Sn₂InAg [P4/mmm] | r2SCAN (remark: without LO-TO splitting) | highest Γ-point phonon frequency 102 1/cm
Ti₂Na₂RbCsO₆ [Amm2] | r2SCAN+D3(BJ) | V/N 15 Å³ per atom